RPBE-D3//r2SCAN+rVV10 predicts that HBr adsorbed on bare MgO(100) (coverage 0.71 per nm², intact) (remark: not checked against measurements; at best metastable, as a reacted form is lower in r2SCAN+rVV10) has an electronic adsorption energy ΔE<sub>ads</sub>, exothermic negative of -0.27 eV.
HSE06 on r2SCAN geometries predicts that an O atom (bonded to 1 In and 2 Ga at 1.85 to 2.14 Å) in amorphous InGaZnO4 of low density (5.24 g/cm³) (defect-free, quenched sample 7) (remark: such values missed their lab check; a learned potential made the glass) has a ¹⁷O NMR quadrupolar coupling parameter C_Q of 5.97 MHz.
r2SCAN+rVV10 predicts that the etch step H(g) → H (on the site's own Si), with the surface's Si-Si (the named bond) parted (the first reaction of H• near the Si-Si back bond of (*Si)2SiCl2; once the site has reacted with 1 Cl2) on Si(111):Cl with one Cl per top Si (surface area of 1.15 nm² per cell) (remark: this method missed its lab check on barriers; an adsorbed atom starts beneath the surface; another bond may react more easily; includes the strain of a crowded layer; its electronic state is in doubt; semilocal DFT tends to lower or remove radicals' barriers; the path was followed in a higher electronic state) has a reverse activation energy of 2.57 eV.
r2SCAN+rVV10 predicts that the reaction O-H* + HfCp2Me2 → O-Hf(C5H5)2Me* + CH4 (HfCp2Me2 = bis(cyclopentadienyl)dimethylhafnium) on amorphous HfO2 with 6.7 OH per nm² (1.19 nm² cell) (remark: one patch of a glass that a learned potential made) has a d<sub>TS</sub>(H–C) of the bond formed in the reaction of 1.52 angstrom, a d<sub>TS</sub>(Hf–O) of the bond formed in the reaction of 2.18 angstrom, an O–H separation at the saddle point for the bond that breaks of 1.11 angstrom, a Hf–C separation at the saddle point for the bond that breaks of 2.63 angstrom, a lower limit of the transition-state imaginary frequency of 505 cm-1 and a zero-point correction to the activation energy measured from the separated reactants of -0.01 eV.